Calculated properties

compound	symmetry	method	result	experiment
zinc-blende CdS	F-43m, no. 216	r²SCAN	powder d 13.9 pm/V; largest d with pump and harmonic polarised alike 19.0 pm/V; refractive index 2.344; Miller ratio 0.153 pm/V	refractive index = 2.5 (hawleyite, at 589 nm)
PdAuF6	P-1	r2SCAN+rVV10	isochoric specific heat at 298 K 0.400 J/(g K)	-
O<sub>4</sub>Sc<sub>4</sub>Se<sub>3</sub>	Amm2, no. 38	HSE06 with spin–orbit coupling	undoped Seebeck coefficient with scattering by density of states (900 K) -247 μV/K	-
B1 ClRb	-	r2SCAN+rVV10	rms displacement along one axis at 298 K (Rb) 0.163 Å; rms displacement along one axis at 298 K (Cl) 0.167 Å	-